L12-ordered Cu<sub>3</sub>Ag; r²SCAN; shear modulus: 47 GPa; Young's modulus: 128 GPa
pyroxene-type BiGaO<sub>3</sub>; HSE06+D3; computed least direct gap: 3.18 eV; density: 8.03 g/cm³; energy above competing phases: 13 meV/atom
BiMg2O4 [Fd-3m], (100) surface; r²SCAN; surface energy: 1.0 J/m²
Co<sub>2</sub>As<sub>2</sub>O<sub>5</sub> [P-1]; r2SCAN+U (remark: the magnetic order is undecided); net magnetic moment: 0.3 μB per atom
BiZr<sub>2</sub>O<sub>2</sub>(105) surface [I4/mmm]; r2SCAN+rVV10; surface energy: 1.2 J/m²
Sc<sub>2</sub>MoO<sub>6</sub> [P4<sub>2</sub>/mnm]; PBE0; volume: 12 Å³ per atom
La3Al2 [P42/mnm]; r²SCAN; density: 5.19 g/cm³; energy above competing phases: 58 meV/atom; cohesive energy: 4.12 eV/atom; states at Fermi level: 0.91 per eV per atom
gallium phosphate(110) surface [C222<sub>1</sub>]; r²SCAN; surface energy: 1.0 J/m²